Computed values

| Crystal | Symmetry | Functional | Remark | Result |
|---|---|---|---|---|
| Rh$_2$NbIn | #225 | DFT (r2SCAN) | - | mean Bader charge (Rh) -0.91 e; mean Bader charge (Nb) 1.35 e; mean Bader charge (In) 0.47 e |
| BaZnIrO$_5$ | #15 | DFT (r2SCAN) | - | quadrupole coupling size (Zn) 7.98 MHz; highest NQR line (Zn) 2.33 MHz |
| Ti$_4$Fe$_3$Cu | #123 | DFT (r2SCAN) | - | magnetisation 0.044 T; spin polarisation at Fermi level -6 % |
| Zr5TaN6 | C2/m | DFT (r2SCAN) | - | states at the Fermi level 0.35 per eV per atom |
| Y2IrSi3 | P63/mmc | DFT (r2SCAN) | - | states at the Fermi level 0.24 per eV per atom |
| CaCeGeO5 | C2/c | hybrid DFT (HSE06) | - | calculated band gap 4.25 eV |
| Er$_{11}$In$_6$Ge$_4$ | #139 | DFT (r2SCAN) | 4f levels left out | calculated band gap 0.00 eV |
| PuSeF | #11 | DFT (r2SCAN) | - | distance to the next valence band of its spin 0.37 eV |
| BaPt$_2$In$_2$ | #139 | DFT (r2SCAN) | - | field gradient Vzz (Ba) 9.81 ×10²¹ V/m²; field gradient's asymmetry (Ba) 0.00; quadrupole coupling size (Ba) 56.0 MHz; highest NQR line (Ba) 28.0 MHz |
| Sr2AsH | P21/c | r2SCAN+rVV10 | - | gap slope with pressure -23.3 meV/GPa; calculated gap slope with log volume 0.85 eV; calculated least direct gap slope with log volume 1.57 eV; hydrostatic bulk modulus 36.3 GPa |
| Hf$_2$PtAu | #11 | DFT (r2SCAN) | - | shear modulus 52.4 GPa; Young's modulus 143 GPa; Poisson ratio 0.36; density 16.1 g/cm³; hydrostatic bulk modulus 170 GPa; universal anisotropy index 4.4 |
| C$_{10}$H$_6$Br$_4$Cl$_2$HgN$_2$ | #117 | r2SCAN+rVV10 shifted to the HSE06 gap | - | refractive index at long wavelengths 1.89; electronic permittivity 3.58; refractive index at 589 nm 1.94; birefringence at long wavelengths 0.213; birefringence at 589 nm 0.237; Abbe number 24 |